Relaxed structures from a DFT study of Be on Si's site next to Sc on Si's site in SiC (P63mc); 4H polytype, on the hexagonal site of Si and the quasi-cubic site of Si

They can include metastable forms, forms that only their symmetry keeps from distorting, and reference structures, such as a clean host or a free molecule. Many lattices were held, and may come from another functional. Learned potentials proposed many of the starting structures, and made any amorphous part.

A supercell with the defect (1 Be, 80 C, 1 Sc and 78 Si atoms, charge -2, net moment 1 μB), relaxed in HSE06:
160
Lattice="-6.1558 10.6622 0 7.6948 -2.6655 -10.0772 -12.3116 -5.3311 0" pbc="T T T"
Si -6.156 -5.327 -10.075
Si -1.539 -2.667 -10.075
Si 7.677 -2.662 -10.076
Si 4.616 2.646 -10.075
Si -1.467 2.667 -10.075
Si -3.041 5.391 -10.075
C -6.155 -5.328 -8.184
C -3.079 -5.33 -8.186
C -7.692 -2.67 -8.182
C -4.616 -2.666 -8.185
C -1.537 -2.664 -8.184
C 1.537 -2.665 -8.19
C 4.617 -2.656 -8.183
C -9.232 0 -8.193
C -6.155 -0.001 -8.198
C -3.074 -0.001 -8.192
C 0.001 0.001 -8.189
C 3.079 -0.001 -8.184
C -10.776 2.669 -8.183
C -7.696 2.667 -8.198
C -1.523 2.664 -8.181
C 1.547 2.664 -8.186
C -6.157 5.335 -8.193
C -3.073 5.345 -8.182
C 0.003 5.333 -8.19
C -4.601 2.675 -8.123
Si -0.003 -3.559 -7.557
Si -7.688 -0.885 -7.563
Si -4.616 -0.884 -7.559
Si -1.544 -0.887 -7.557
Si 1.535 -0.891 -7.56
Si -9.228 1.78 -7.563
Si -6.133 1.79 -7.577
Si -3.089 1.786 -7.563
Si 0.005 1.775 -7.553
Si 3.081 1.776 -7.553
Si -7.692 4.44 -7.56
Si -4.616 4.429 -7.564
Si -1.539 4.443 -7.562
Si 1.542 4.443 -7.56
Si -3.08 7.113 -7.554
Si -0.001 7.11 -7.556
Si -4.618 -6.214 -7.54
Si -6.15 -3.556 -7.539
Si -3.078 -3.554 -7.547
Si 4.622 -0.883 -7.542
C -7.69 -6.215 -5.65
C -9.234 -3.555 -5.661
C -3.08 -3.555 -5.66
C -10.773 -0.889 -5.663
C -7.696 -0.887 -5.671
C -4.618 -0.886 -5.67
C -1.541 -0.889 -5.661
C 1.532 -0.892 -5.667
C -12.314 1.777 -5.664
C -9.233 1.775 -5.671
C -6.164 1.772 -5.666
C -3.065 1.773 -5.656
C 0.005 1.776 -5.657
C -7.694 4.441 -5.671
C -1.539 4.443 -5.662
C -4.617 4.455 -5.658
C -6.16 7.108 -5.661
C -3.083 7.11 -5.664
C -6.153 -3.559 -5.645
C -10.778 4.448 -5.647
Si -4.617 2.666 -5.057
Si -6.147 -5.325 -4.952
Si -10.768 -2.666 -5.035
Si -7.688 -2.661 -5.04
Si -4.614 -2.665 -4.998
Si -1.547 -2.669 -5.033
Si -12.311 0.003 -5.038
Si -9.229 0.003 -5.042
Si -6.153 0.002 -5.039
Si -3.081 0.001 -5.036
Si -0.004 -0.003 -5.037
Si 3.074 -0.004 -5.041
Si -10.766 2.669 -5.041
Si -7.692 2.668 -5.039
Si -1.538 2.664 -5.037
Si -9.233 5.334 -4.999
Si -6.158 5.329 -5.036
Si -3.082 5.332 -5.039
Si -4.623 7.995 -5.039
Si -1.545 7.998 -5.041
C -9.262 -5.337 -3.166
C -7.698 -2.653 -3.167
C -4.614 -2.639 -3.155
C -9.234 -0.001 -3.155
C -13.868 2.643 -3.166
C -10.762 2.656 -3.168
C -4.618 2.662 -3.156
C -9.209 5.32 -3.155
C -10.773 -2.666 -3.145
C -12.309 0 -3.147
C -6.163 -0.001 -3.148
C -3.075 0.005 -3.148
C -0.01 -0.001 -3.149
C -7.697 2.659 -3.148
C -1.535 2.669 -3.146
C -12.334 5.317 -3.071
C -6.148 5.331 -3.148
C -3.077 5.323 -3.15
C -7.697 7.995 -3.146
C -4.622 7.993 -3.149
Be -10.731 6.244 -2.581
Si -10.782 -4.447 -2.517
Si -7.723 -4.43 -2.541
Si -12.309 -1.774 -2.516
Si -9.226 -1.775 -2.519
Si -6.127 -1.801 -2.536
Si -3.104 -1.793 -2.533
Si -13.854 0.882 -2.517
Si -10.766 0.894 -2.52
Si -7.692 0.889 -2.525
Si -4.62 0.883 -2.528
Si -1.546 0.89 -2.521
Si -12.314 3.521 -2.541
Si -3.082 3.548 -2.523
Si -15.389 3.553 -2.528
Si -9.238 3.59 -2.538
Si -6.159 3.553 -2.529
Si -7.721 6.204 -2.534
Si -4.616 6.214 -2.523
Si -6.165 8.881 -2.521
C -12.313 3.329 -0.704
C -14.044 6.326 -0.702
C -10.438 6.411 -0.736
C -10.815 -4.444 -0.621
C -12.314 -1.776 -0.621
C -9.248 -1.75 -0.622
C -6.157 -1.781 -0.625
C -13.869 0.85 -0.621
C -10.755 0.862 -0.622
C -7.694 0.889 -0.624
C -4.623 0.887 -0.624
C -1.544 0.902 -0.622
C -3.085 3.54 -0.622
C -15.387 3.553 -0.631
C -9.234 3.554 -0.625
C -6.153 3.552 -0.624
C -7.637 6.225 -0.627
C -4.6 6.217 -0.623
C -9.2 8.931 -0.626
C -6.151 8.89 -0.623
Sc -12.218 5.382 -0.279
Si -10.776 -2.666 -0.001
Si -7.722 -2.656 -0.013
Si -12.31 -0.002 0
Si -6.162 -0.006 -0.007
Si -3.075 0.022 0
Si -13.849 2.634 -0.016
Si -10.776 2.636 -0.013
Si -16.922 2.667 -0.008
Si -7.699 2.665 -0.007
Si -4.622 2.657 -0.002
Si -15.415 5.345 -0.016
Si -6.131 5.328 -0.003
Si -7.687 8 -0.008
